The Na(Rb) defect in rock salt RbH was studied in r2SCAN+rVV10 with HSE06 band edges (remark: further charges may be stable), where its transition level (0/+2) above Ev equals 1.34 eV and its transition level (0/+2) below Ec equals 2.56 eV. Mg on Ga's site in La3ZnGaSe7 (space group P63) was studied in HSE06 (remark: further charges may be stable), where its acceptor level (−1/0) above Ev equals 0.07 eV and its acceptor level (−1/0) below Ec equals 2.38 eV. The F(O) defect in TeSe3O (space group No. 1) (site 1a at 0.77 0.61 0.89) was studied in HSE06 (remark: further charges may be stable), where its transition level (−1/+1) above Ev equals 1.12 eV and its transition level (−1/+1) below Ec equals 0.72 eV. Al on Se's site in chalcopyrite CuAlSe2 (space group I-42d) was studied in HSE06, where its donor level (0/+1) above Ev equals 0.99 eV, its donor level (0/+1) below Ec equals 1.29 eV, its acceptor level (−1/0) above Ev equals 1.79 eV and its acceptor level (−1/0) below Ec equals 0.49 eV. Interstitial O in alpha-cristobalite GeO2 (space group P41212) was studied in DD-RSH-CAM, where its double donor level (+1/+2) above Ev equals 2.41 eV, its double donor level (+1/+2) below Ec equals 5.78 eV, its donor level (0/+1) above Ev equals 3.52 eV, its donor level (0/+1) below Ec equals 4.67 eV, its acceptor level (−1/0) above Ev equals 5.54 eV and its acceptor level (−1/0) below Ec equals 2.65 eV. Within r2SCAN with HSE06 band edges, the H(i) defect in Ruddlesden-Popper Sr2HfO4 (space group No. 139) (remark: The perfect crystal gains by a distortion that a defect or a carrier set off in another calculation, so it is probably unstable at 0 K, and these numbers are for the undistorted form) is found to have a transition level (−1/+1) above Ev of 3.18 eV and a transition level (−1/+1) below Ec of 2.08 eV. Within r2SCAN+rVV10 with HSE06 band edges, Cd vacancy in CdAlAsSe (space group R3m) (remark: further charges may be stable) is found to have a double acceptor level (−2/−1) above Ev of 1.23 eV and a double acceptor level (−2/−1) below Ec of 0.78 eV. Within r2SCAN, N(C)-H(i) in beta-SiC is found to have a transition level (0/+2) above Ev of 0.76 eV. The C(Sb) defect in Li2Ba2SbAs (space group No. 187) was studied in HSE06, where its donor level (0/+1) above Ev equals 0.30 eV, its donor level (0/+1) below Ec equals 1.04 eV, its acceptor level (−1/0) above Ev equals 0.72 eV and its acceptor level (−1/0) below Ec equals 0.62 eV. The N(Se) defect in Cu2CdSiTe2Se2 (space group No. 42) was studied in r2SCAN+rVV10 with HSE06 band edges, where its acceptor level (−1/0) above Ev equals 0.04 eV and its acceptor level (−1/0) below Ec equals 1.14 eV. The Cl(O) defect in Ba2WO3F4 (space group No. 9) (site 4a at 0.06 0.41 0.18) was studied in HSE06, where its donor level (0/+1) above Ev equals 3.60 eV, its donor level (0/+1) below Ec equals 1.70 eV, its acceptor level (−1/0) above Ev equals 5.06 eV and its acceptor level (−1/0) below Ec equals 0.23 eV. Within PBE0, Hf on Al's site next to N on O's site in α-Al2O3 (space group R-3c) is found to have a double donor level (+1/+2) above Ev of 1.45 eV, a donor level (0/+1) above Ev of 2.53 eV, an acceptor level (−1/0) above Ev of 7.86 eV and a double acceptor level (−2/−1) above Ev of 8.16 eV. Within r2SCAN with HSE06 band edges, the Ni(Zr) defect in perovskite CaZrS3 (space group No. 62) (remark: further charges may be stable) is found to have an acceptor level (−1/0) above Ev of 0.45 eV, an acceptor level (−1/0) below Ec of 1.58 eV, a double acceptor level (−2/−1) above Ev of 0.56 eV and a double acceptor level (−2/−1) below Ec of 1.47 eV. The Se(Sb) defect in Ba5Sb4 (space group No. 64) (site 8d at 0.2 0 0) was studied in r2SCAN+rVV10 with HSE06 band edges, where its donor level (0/+1) above Ev equals 0.35 eV, its donor level (0/+1) below Ec equals 0.38 eV, its acceptor level (−1/0) above Ev equals 0.44 eV and its acceptor level (−1/0) below Ec equals 0.29 eV. Within HSE06, the O(F) defect in BaCuSF (space group No. 129) is found to have an acceptor level (−1/0) above Ev of 0.12 eV and an acceptor level (−1/0) below Ec of 2.64 eV. Within DD-RSH-CAM, the F(Te) defect in Zn4TeSe3 (space group No. 160) is found to have a transition level (−1/+1) above Ev of 1.37 eV and a transition level (−1/+1) below Ec of 0.63 eV.